{"formula": "rhombohedral AuSiP", "sg": "R3m", "xc": "r²SCAN with spin-orbit coupling", "r2SCAN spin splitting at the valence band maximum [meV]": 16, "Rashba parameter at the VBM (r2SCAN) [eV Å]": 0.24, "single-axis spin fraction at the valence band edge in r²SCAN [%]": 86, "r2SCAN overall share of valence-band-edge spins along a single axis [%]": 45, "conduction-band-edge spin splitting calculated with r²SCAN [meV]": 90}
{"formula": "trigonal Mo2B2TeSe5", "sg": "P3m1", "xc": "r²SCAN with spin-orbit coupling", "r2SCAN spin splitting at the valence band maximum [meV]": 0.000, "Rashba parameter at the VBM (r2SCAN) [eV Å]": 0.00, "conduction-band-edge spin splitting calculated with r²SCAN [meV]": 20, "valence-band-edge valley splitting calculated with r²SCAN [meV]": 0.000}